First-principles data

Calculations on a free-standing 0.58 nm diameter [001] nanowire of Ru2Si [Pnma] (15 atoms per repeat, as Ru10Si5, 300 K, current along the wire) with r²SCAN (remark: not checked against measurements; partly reconstructed from the ideal cut; magnetic here, unlike the bulk, perhaps spuriously; functionals differ widely on its moments) yield a ballistic conductance (Fermi level shifted by -0.2 eV) of 1.64 G₀, a ballistic conductance (Fermi level shifted by -0.1 eV) of 0.559 G₀, a ballistic conductance (Fermi level shifted by +0.1 eV) of 0.536 G₀ and a ballistic conductance (Fermi level shifted by +0.2 eV) of 0.796 G₀.

With r²SCAN, we obtain for a freestanding 1.35-nm-diameter nanowire oriented along the [110] direction of tetragonal CuAl2 [I4/mcm, no. 140] (wire stoichiometry Al56Cu28, 84 atoms in the 1D unit cell, temperature 300 K, axial current flow) (remark: not checked against measurements) a ballistic conductance (Fermi level shifted by +0.1 eV) of 8.50 G₀ and a ballistic conductance (Fermi level shifted by +0.2 eV) of 5.27 G₀.

With RPBE on rescaled r2SCAN geometries, we obtain for a freestanding 0.82-nm-diameter nanowire oriented along the [001] direction of orthorhombic HfSi2 [Cmcm, no. 63] (wire stoichiometry Hf4Si8, 12 atoms in the 1D unit cell, temperature 300 K, axial current flow) (remark: not checked against measurements; functionals differ widely on its moments; another spin state competes) a ballistic conductance (Fermi level shifted by -0.2 eV) of 2.27 G₀, a ballistic conductance (Fermi level shifted by -0.1 eV) of 3.19 G₀, a ballistic conductance (Fermi level shifted by +0.1 eV) of 4.15 G₀ and a ballistic conductance (Fermi level shifted by +0.2 eV) of 3.73 G₀.

With PBEsol on rescaled r2SCAN geometries, we obtain for a freestanding 1.59-nm-diameter nanowire oriented along the [0001] direction of hexagonal WC [P-6m2, no. 187] (wire stoichiometry W27C27, 54 atoms in the 1D unit cell, temperature 300 K, axial current flow) (remark: not checked against measurements; functionals differ widely on its moments) a ballistic conductance (Fermi level shifted by -0.2 eV) of 20.9 G₀, a ballistic conductance (Fermi level shifted by -0.1 eV) of 20.4 G₀, a ballistic conductance (Fermi level shifted by +0.1 eV) of 18.9 G₀ and a ballistic conductance (Fermi level shifted by +0.2 eV) of 19.9 G₀.